[r2SCAN+U] Sr2Cr(CO3)F5 [P2_1/c]: zz component of the Cr electric-field-gradient tensor in its principal axis system = 0.59 ×10²¹ V/m², asymmetry parameter of the electric field gradient at Cr = 0.25, absolute value of eQV_zz/h at the chromium nucleus = 2.15 MHz, highest Cr NQR frequency = 1.08 MHz, zz component of the C electric-field-gradient tensor in its principal axis system = 2.98 ×10²¹ V/m², asymmetry parameter of the electric field gradient at C = 0.11
[r2SCAN] TmNiGe2 [Cmcm]: minimum Ni–Ge interatomic distance = 2.26 Å, minimum Tm–Ge interatomic distance = 3.07 Å
[r2SCAN] ScPt3Al2 [P6_3/mmc]: bulk modulus B_0 = 172 GPa
[r2SCAN] TiVAs [Pnma]: zz component of the Ti electric-field-gradient tensor in its principal axis system = -1.60 ×10²¹ V/m², asymmetry parameter of the electric field gradient at Ti = 0.86, absolute value of eQV_zz/h at the titanium nucleus = 9.56 MHz, highest Ti NQR frequency = 1.89 MHz, zz component of the V electric-field-gradient tensor in its principal axis system = -3.30 ×10²¹ V/m², asymmetry parameter of the electric field gradient at V = 0.36
[r2SCAN+rVV10] Cs3Ac3PuS8 [R-3m]: μ_0M = 0.087 T
[r2SCAN] SrAu4Ga8Si [P4mm]: Drude plasma frequency = 5.09 eV, root-mean-square Fermi velocity = 7.69 ×10⁵ m/s, λ × ρ_0 = 15.7 ×10⁻¹⁶ Ω m², minimum plasma frequency = 3.00 eV, ħω_p (max) = 5.86 eV, best-axis ρλ = 12.2 ×10⁻¹⁶ Ω m²
[r2SCAN] BaCaCu2Ga2 [P-3m1]: reflectivity (450 nm) = 59 %, reflectivity (550 nm) = 70 %, reflectivity (633 nm) = 67 %, reflectivity (650 nm) = 67 %
[r2SCAN] SrCa2YS4 [P2/m]: G = 45.2 GPa, tensile modulus = 111 GPa, Poisson ratio = 0.22, ρ = 3.41 g/cc, bulk modulus = 67.0 GPa, universal elastic anisotropy index = 0.55
[HSE06] RuV3S6 [P-1]: calculated bandgap E_g for a single spin orientation = 1.46 eV
[r2SCAN+rVV10 shifted to the HSE06 gap] Cs2Sb4S7 [P2_1/c]: index of refraction at 589 nm along a principal axis tilted 10° from a = 2.56, n_b(589 nm) = 3.09, n(589 nm) nearly ⊥ ab = 3.12
[r2SCAN with spin–orbit coupling] CuZn2SbSe4 [I-42m]: magnitude of the valence-band spin splitting = 9 meV, spin splitting Δ_CB = 85 meV, conduction-band spin-splitting coefficient α = 0.98 eV Å
[r2SCAN] La2MgIr3Ge4 [P-4m2]: average La Bader charge = 1.59 e, average Mg Bader charge = 1.57 e, average Ir Bader charge = -1.33 e, average Ge Bader charge = -0.19 e
[r2SCAN] KNaZnP2O7 [P2_1/c]: r²SCAN bandgap excluding SOC = 5.02 eV
[r2SCAN+rVV10] Rb4ScPu3Se8 [R-3m]: Se 4p PDOS per atom integrated over occupied states = 4.8, barycentre of the filled part of the Se 4p band referenced to the valence band edge E_v = -2.55 eV
[r2SCAN+rVV10] SrCuBiSb [P4/nmm]: minimum Cu–Sb interatomic distance = 2.63 Å, first-neighbor distance r(Bi–Bi) = 3.17 Å, minimum Sr–Sb interatomic distance = 3.38 Å
[r2SCAN] BaPt2Ge2 [Cmcm]: volume-normalized absorption cross section of a small nanosphere in water (400–700 nm) = 17 μm²/μm³, volume-normalized absorption cross section of a small nanosphere in water (700–1350 nm) = 4.7 μm²/μm³
[r2SCAN] Ca3Au7Si4 [C2/m]: volume-normalized absorption cross section of a small nanosphere in water (400–700 nm) = 15 μm²/μm³, volume-normalized absorption cross section of a small nanosphere in water (700–1350 nm) = 6.6 μm²/μm³
[r2SCAN+U] Sr2FeRhO6 [Fm-3m]: lightness (L*) = 50, a* = 4, CIELAB b* = 0.00, CIE 1976 a,b chroma = 4
[r2SCAN] Hf6FePt2 [Amm2]: bare Drude plasma energy = 2.44 eV, minimum Drude plasma frequency over polarization directions = 1.60 eV, lowest bulk plasmon energy = 15.32 eV, plasmonic quality factor −ε_1/ε_2 at 633 nm = 0.03, solar energy absorption of an opaque layer = 40 %, fraction of daylight transmitted by a 10-nm-thick film = 24 %
[r2SCAN] Cu5Ga2Al [I4/mmm]: reflectivity (450 nm) = 63 %, reflectivity (550 nm) = 67 %, reflectivity (633 nm) = 67 %, reflectivity (650 nm) = 68 %
[r2SCAN] La2Zn2Sn3 [Cmcm]: La 5d PDOS per atom integrated over occupied states = 2.3, DOS-weighted average of E − E_F over occupied La 5d states = -2.36 eV, La 4f PDOS per atom integrated over occupied states = 0.2, DOS-weighted average of E − E_F over occupied La 4f states = -1.46 eV, Zn 3d PDOS per atom integrated over occupied states = 10, DOS-weighted average of E − E_F over occupied Zn 3d states = -7.90 eV
[r2SCAN] Gd2Pd6Si [R-3m]: Re ε_r at 633 nm wavelength = 3.6, optical dielectric constant (imaginary part, 633 nm) = 21
[r2SCAN] YCu2Sn2 [P4/nmm]: 4d-projected local density of states at the Fermi level per eV per yttrium atom = 0.49, 3d-projected local density of states at the Fermi level per eV per copper atom = 0.090, 5s-projected local density of states at the Fermi level per eV per tin atom = 0.053, 5p-projected local density of states at the Fermi level per eV per tin atom = 0.30
[r2SCAN+U] LiCu2UCl8 [P-1]: calculated direct band gap = 0.32 eV, calculated SOC-corrected band gap = 0.26 eV
[HSE06] Na6CoS4 [P6_3mc]: calculated band gap = 3.2 eV
[r2SCAN] Cr5Rh6Ga [Immm]: minimum Rh–Ga interatomic distance = 2.57 Å, minimum Cr–Rh interatomic distance = 2.59 Å
[r2SCAN with spin–orbit coupling] RbAuThS3 [Cmcm]: magnitude of the valence-band spin splitting = 0.00 meV, linear-in-k valence-band spin-splitting parameter = 0.00 eV Å, spin splitting Δ_CB = 0.00 meV, conduction-band spin-splitting coefficient α = 0.00 eV Å
[r2SCAN] Rh8Al [I4/mmm]: mean Bader atomic volume of rhodium = 14.8 Å³, mean Bader atomic volume of aluminum = 5.3 Å³
[r2SCAN] ZrFeNi4 [F-43m]: on-site magnetic moment m_Zr = -0.20 Bohr magnetons, on-site magnetic moment m_Fe = 3.24 Bohr magnetons, on-site magnetic moment m_Ni = 0.43 Bohr magnetons
[r2SCAN] BaIrAl6 [P4/mmm]: lightness (L*) = 75, a* = -1, CIELAB b* = 0.00, CIE 1976 a,b chroma = 1
[r2SCAN+rVV10] C12H14N2S6 [P-1]: zz component of the N electric-field-gradient tensor in its principal axis system = -5.67 ×10²¹ V/m², asymmetry parameter of the electric field gradient at N = 0.16, absolute value of eQV_zz/h at the nitrogen nucleus = 2.80 MHz, highest N NQR frequency = 2.21 MHz
[r2SCAN] TaAlB4 [Immm]: first-neighbor distance r(B–B) = 1.71 Å, minimum Al–B interatomic distance = 2.40 Å, minimum Ta–B interatomic distance = 2.41 Å